{"compound": "In4SbPBi2", "space_group": "No. 82", "method": "r2SCAN", "Γ-point frequency of the computational cell's topmost phonon branch [cm⁻¹]": 288.8, "energy relative to the composition-weighted average of In2SbBi and In2PBi in their I-42d forms [meV/atom]": 7.114}